[mBEEF] Zr3Pd4Ge2Si2 (C2/m): density of states within about 0.4 eV of the Fermi energy = 0.339 states/eV per atom
[TM] Zn8Pd4La (#12), nickel substitutional on zinc (14-fold site), 1 in 16: density of states within about 0.4 eV of the Fermi energy = 0.450 states/eV per atom
[HSE12] NbSiSb (#129), bismuth substitutional on antimony, 1 in 8: density of states within about 0.4 eV of the Fermi energy = 0.147 states/eV per atom
[HSE12s] CuRh5Sc2B2 (#127), lithium substitutional on copper, 1 in 4: density of states within about 0.4 eV of the Fermi energy = 0.332 states/eV per atom
[HSE06] Sc2GeO2 (#139): density of states within about 0.4 eV of the Fermi energy = 0.162 states/eV per atom
[PBEsol] Ag2ClF2 (#70), bromine substitutional on chlorine, 1 in 6: density of states within about 0.4 eV of the Fermi energy = 0.519 states/eV per atom
[HSE06] NbRh (Pmma), Ni substituting for Rh (site 2 of 2), 1 in 12: density of states within about 0.4 eV of the Fermi energy = 0.697 states/eV per atom
[HSE06+D3(BJ)] W3TaS7Te (#156), selenium substitutional on sulfur (site 3 of 7), 1 in 28: density of states within about 0.4 eV of the Fermi energy = 0.169 states/eV per atom
[r2SCAN+SOC] Pd6ScSb (#123), germanium substitutional on antimony, 1 in 4: density of states within about 0.4 eV of the Fermi energy = 0.402 states/eV per atom
[r²SCAN] Zr5Si4 (#193), neutral zirconium monovacancy (7-fold site), 36-atom cell: density of states within about 0.4 eV of the Fermi energy = 0.538 states/eV per atom
[optPBE-vdW] SnAl3Nb12 (#47), neutral niobium monovacancy (site 5 of 5), 32-atom cell: density of states within about 0.4 eV of the Fermi energy = 1.106 states/eV per atom
[PBEsol] manganese diboride (#191), tungsten substitutional on manganese, 1 in 8 (remark: not the ground state): density of states within about 0.4 eV of the Fermi energy = 0.399 states/eV per atom, spin polarisation in the vicinity of the Fermi level = 2.47 %, net spin magnetisation per cell = 12.71 μB, largest on-site spin moment = 1.829 μB
[r²SCAN] Ag16Ca6N (#229), hafnium substitutional on calcium, 1 in 12: density of states within about 0.4 eV of the Fermi energy = 0.391 states/eV per atom
[PBEsol] Zn6Ni (#63), neutral zinc monovacancy (next to 2 Ni and 7 Zn), 28-atom cell: density of states within about 0.4 eV of the Fermi energy = 0.316 states/eV per atom
[LDA] TaMn4Ru (F-43m) (remark: doubtful: the average over energy may be far from the value at the Fermi level itself, and can even change the other way): density of states within about 0.4 eV of the Fermi energy = 1.218 states/eV per atom
[HSE06] Y2Ge2Bi (#127), antimony substitutional on bismuth, 1 in 6: density of states within about 0.4 eV of the Fermi energy = 0.435 states/eV per atom